Computed values

PBE0 predicts that VTa8Zn7O28 [No. 1] has a volume per atom of 12.6 Å³ per atom.